We ran HSE on K2GaIO6 (space group Fm-3m) and found that its calculated least direct gap is 0.45 eV. When a neutral Se vacancy in Ba2TeSe (space group R-3m) is calculated with r2SCAN+rVV10, the change of the net moment by a vacancy is 0.93 μB.